Calculated properties

GFN1-xTB (tight binding) gives MoSe4W (space group P-6m2, No. 187) (biaxial ε∥ = +2%, (0001) plane) (remark: doubtful: it relaxed to a cell whose proportions differ from the given one's by over 8%) an average electron effective mass of 0.94 m0.

PBEsol gives HfTi2SiO8 (space group P2/m) an average electron effective mass of 1.06 m0.

PBE gives Ag3LiO2 (space group Ibam, No. 72) an average electron effective mass of 1.39 m0.

PBE gives Pb4SSe2Te (space group C2/m, No. 12) (uniaxial [010] strain of -1%) an average electron effective mass of 0.12 m0.

r²SCAN+D3(BJ) gives H2SeO4 (space group P212121) (+0.5% uniaxial strain along [010]) an average electron effective mass of 0.62 m0.

PBE predicts that calcium bromide chloride (space group P2/m, No. 10) (biaxial ε∥ = -2.4%, (001) plane) has an average electron effective mass of 0.75 m0.

PBE predicts that Cl8HfSn (space group P2, No. 3) (uniaxial [100] strain of -1.5%) (remark: doubtful) has an average electron effective mass of 3.31 m0.

PBEsol predicts that AlGa3O6 (space group R3) (+3% biaxial strain in the (0001) plane, other dimensions held) has an average electron effective mass of 0.22 m0.